{"compound": "Ag4Cu5", "system": "(001) surface slab, approx. thickness: 12 Å, orientation: {531} (parent cubic basis), substitution: Al for outermost Ag", "method": "DFT (PBEsol)", "average DOS within approximately ±0.2 eV of the Fermi level [states/eV per atom]": 0.355}
{"compound": "PtIn2", "space_group": "Fm-3m", "system": "(311) surface, 5.8 Å film", "method": "r²SCAN+SOC", "average DOS within approximately ±0.2 eV of the Fermi level [states/eV per atom]": 0.619}
{"compound": "TaNbWMo", "space_group": "F-43m, No. 216", "method": "rMS-RPBEl", "average DOS within approximately ±0.2 eV of the Fermi level [states/eV per atom]": 0.627, "⟨v_F⟩ [10⁵ m/s]": 7.528}
{"compound": "Ra2YMoO6", "space_group": "Fm-3m, No. 225", "system": "(110) face, t_film = 6.0 Å", "method": "r²SCAN+rVV10", "average DOS within approximately ±0.2 eV of the Fermi level [states/eV per atom]": 0.577}